First-principles data

Crystal; Case; Functional; Remark; Result
NH3* dissociation to NH2* and H* on the Ir(111) surface at a Cp precoverage of 1.2 nm⁻²; 1.61 nm² of surface per periodic cell; harmonic transition-state theory on r2SCAN+rVV10//rev-vdW-DF2; the same calculation in rev-vdW-DF2 missed its lab check on clean surfaces' barriers; "log10(k_f/s⁻¹) at 200 °C 0.6; log10(k_f/s⁻¹) at 300 °C 2.7; log10(k_f/s⁻¹) at 400 °C 4.2; log10 of the site-normalized backward rate constant in s⁻¹ at unit coverages, 300 °C 4.3"
reaction SiH2I2* → SiHI2* + H* on Si-terminated IrSi(011) (axes b < a < c) precovered with 2.5 CH2CHCH2 per nm²; 1.57 nm² of surface per periodic cell; harmonic transition-state theory on optB88-vdW//rev-vdW-DF2; "the same calculation in rev-vdW-DF2 missed its lab check on clean surfaces' barriers; it may split as it lands"; "log10(k_f/s⁻¹) at 200 °C 9.3; log10(k_f/s⁻¹) at 300 °C 9.8; log10(k_f/s⁻¹) at 400 °C 10.1"
the reaction Mo(C6H6)* → Mo* + C6H6* on Mo/Si-terminated tetragonal MoSi2(110); -; harmonic transition-state theory on RPBE//rev-vdW-DF2; -; "log10(k_f/s⁻¹) at 200 °C -8.0; log10(k_f/s⁻¹) at 300 °C -4.2; log10(k_f/s⁻¹) at 400 °C -1.5; log10 of the site-normalized backward rate constant in s⁻¹ at unit coverages, 300 °C 10.6"
the reaction HI* → H* + I* on Si-terminated CoSi2(111) precovered with 7.2 I per nm²; 1.12 nm² cell; harmonic transition-state theory on r2SCAN+rVV10//rev-vdW-DF2; the same calculation in rev-vdW-DF2 missed its lab check on clean surfaces' barriers; "log10(k_f/s⁻¹) at 200 °C 12.7; log10(k_f/s⁻¹) at 300 °C 12.7; log10(k_f/s⁻¹) at 400 °C 12.8; log10 of the site-normalized backward rate constant in s⁻¹ at unit coverages, 300 °C 9.8; log10(reaction probability per collision from the gas) at 300 °C, site blocking by the layer ignored 0.0"
the reaction TiI4* → TiI3* + I* on Si-terminated C54-TiSi2(111) precovered with 5.9 I per nm²; 1.36 nm² cell; harmonic transition-state theory on optB88-vdW//rev-vdW-DF2; "the same calculation in rev-vdW-DF2 missed its lab check on clean surfaces' barriers; the layer has a lower arrangement that the search missed; the surface itself rearranges; only an estimate, as no saddle converged; may be too fast, as any rise to the separated fragments isn't counted"; "log10(k_f/s⁻¹) at 200 °C -19.0; log10(k_f/s⁻¹) at 300 °C -13.6; log10(k_f/s⁻¹) at 400 °C -9.9; log10(reaction probability per collision from the gas) at 300 °C, site blocking by the layer ignored -24.4"
the reaction CH3NH2* → CH3* + NH2* on Al-terminated NiAl(100); -; harmonic transition-state theory on RPBE//rev-vdW-DF2; -; "log10(k_f/s⁻¹) at 200 °C -5.3; log10(k_f/s⁻¹) at 300 °C -2.1; log10(k_f/s⁻¹) at 400 °C 0.3; log10 of the site-normalized backward rate constant in s⁻¹ at unit coverages, 300 °C -16.9; log₁₀ of the surface reaction probability per collision from the gas phase at 300 °C -11.3"
reaction NiCp(NO)* → Ni(cyclo[CCHCHCHCH])(NO)* + H* on Ni-terminated δ-Ni2Si(100) (axes b < a < c) precovered with 3.8 Cl per nm²; 1.05 nm² of surface per periodic cell; harmonic transition-state theory on optB88-vdW//rev-vdW-DF2; "the same calculation in rev-vdW-DF2 missed its lab check on clean surfaces' barriers; the layer rearranges into a higher form than its reference, and a lower one may exist; an adsorbate's ring lies on the surface, and has nearly left its metal; no saddle was found on the path; may be too fast, as any rise to the separated fragments isn't counted"; "log10(k_f/s⁻¹) at 200 °C -1.6; log10(k_f/s⁻¹) at 300 °C 1.1; log10(k_f/s⁻¹) at 400 °C 3.0"
scission of surface-bound Al(CH3)3 into surface-bound Al(CH3)2 and CH3 on Rh(211) predosed with Cl to 5.6 atoms/nm²; 1.07 nm² of surface per periodic cell; harmonic transition-state theory on optB88-vdW//rev-vdW-DF2; "the same calculation in rev-vdW-DF2 missed its lab check on clean surfaces' barriers; a bond is so stretched that an adsorbate may be little more than its pieces; an adsorbed state may be short-lived; it may split as it lands; the saddle has no imaginary mode on a rigid slab; the layer rearranges into a higher form than its reference, and a lower one may exist; may be too fast, as any rise to the separated fragments isn't counted"; "log10(k_f/s⁻¹) at 200 °C 12.0; log10(k_f/s⁻¹) at 300 °C 12.1; log10(k_f/s⁻¹) at 400 °C 12.2"
Zn(C2H5)F* → Zn(C2H5)* + F* on Pt(111); -; harmonic transition-state theory on rev-vdW-DF2; this method missed its lab check on barriers; "log10(k_f/s⁻¹) at 200 °C 8.9; log10(k_f/s⁻¹) at 300 °C 9.6; log10(k_f/s⁻¹) at 400 °C 10.0; log10 of the site-normalized backward rate constant in s⁻¹ at unit coverages, 300 °C 12.1; log₁₀ of the surface reaction probability per collision from the gas phase at 300 °C 0.0"
reaction AlH3(N(CH3)3)* → AlH2(N(CH3)3)* + H* on Al-terminated RuAl(100) precovered with 3.1 (Cp) per nm²; 1.61 nm² of surface per periodic cell; harmonic transition-state theory on r2SCAN+rVV10//rev-vdW-DF2; "the same calculation in rev-vdW-DF2 missed its lab check on clean surfaces' barriers; may be too fast, as any rise to the separated fragments isn't counted"; "log10(k_f/s⁻¹) at 200 °C 0.2; log10(k_f/s⁻¹) at 300 °C 2.6; log10(k_f/s⁻¹) at 400 °C 4.3; log10(reaction probability per collision from the gas) at 300 °C, site blocking by the layer ignored -4.8"
reaction Cu(cod)* → Cu(cyclo[CCH2CH2CHCHCH2CH2CH])* + H* on Al/Cu-terminated θ-CuAl2(101); cod: 1,5-cyclooctadiene; harmonic transition-state theory on RPBE//rev-vdW-DF2; -; "log10(k_f/s⁻¹) at 200 °C 0.3; log10(k_f/s⁻¹) at 300 °C 2.4; log10(k_f/s⁻¹) at 400 °C 3.9; log10 of the site-normalized backward rate constant in s⁻¹ at unit coverages, 300 °C 3.8"
the reaction (CH3)2NNH2* → CH3N(CH2)NH2* + H* on Ru(0001) precovered with 9.8 O per nm²; 1.02 nm² cell; harmonic transition-state theory on RPBE//rev-vdW-DF2; may be too fast, as any rise to the separated fragments isn't counted; "log10(k_f/s⁻¹) at 200 °C 3.4; log10(k_f/s⁻¹) at 300 °C 5.2; log10(k_f/s⁻¹) at 400 °C 6.5"
bond cleavage in Mo(NH3)P* yielding Mo(NH3)* and P* on the Mo/N-terminated (001) facet of β-phase Mo2N; -; harmonic transition-state theory on optB88-vdW//rev-vdW-DF2; "the same calculation in rev-vdW-DF2 missed its lab check on barriers; an earlier saddle may be higher; no saddle was found on the path"; "log10(k_f/s⁻¹) at 200 °C 9.5; log10(k_f/s⁻¹) at 300 °C 10.4; log10(k_f/s⁻¹) at 400 °C 11.0; log10 of the site-normalized backward rate constant in s⁻¹ at unit coverages, 300 °C 10.6"
the reaction Cu(CH3CH(CH2)CH3)* → Cu(CH3C(CH2)CH3)* + H* on Al/Cu-terminated η2-CuAl(001) (axes b < c < a); -; harmonic transition-state theory on RPBE//rev-vdW-DF2; the barrier may be too low, as DFT didn't follow the whole path; "log10(k_f/s⁻¹) at 200 °C 5.5; log10(k_f/s⁻¹) at 300 °C 6.9; log10(k_f/s⁻¹) at 400 °C 7.8; log10 of the site-normalized backward rate constant in s⁻¹ at unit coverages, 300 °C 8.7"
H transfer to the surface (AlH(CH3)2* → Al(CH3)2* + H*) on the Al-terminated Al3Ta(110) slab with a preadsorbed I layer of 5.7 atoms nm⁻²; 1.4 nm² of surface per periodic cell; harmonic transition-state theory on optB88-vdW//rev-vdW-DF2; "the same calculation in rev-vdW-DF2 missed its lab check on clean surfaces' barriers; an adsorbed state may be short-lived"; "log10(k_f/s⁻¹) at 200 °C 7.8; log10(k_f/s⁻¹) at 300 °C 8.6; log10(k_f/s⁻¹) at 400 °C 9.1; log10 of the site-normalized backward rate constant in s⁻¹ at unit coverages, 300 °C 4.6"
reaction HfNI* + H* → HfN* + HI* on Hf/N-terminated HfN(100); -; harmonic transition-state theory on RPBE//rev-vdW-DF2; "freeing the products takes more than this barrier; the path's real top is probably higher; only an estimate, as no saddle converged; a reactant or product has no intact minimum"; "lg(k_f/s⁻¹) at 200 °C, site-normalised, unit coverages -16.5; lg(k_f/s⁻¹) at 300 °C, site-normalised, unit coverages -11.5; lg(k_f/s⁻¹) at 400 °C, site-normalised, unit coverages -8.0"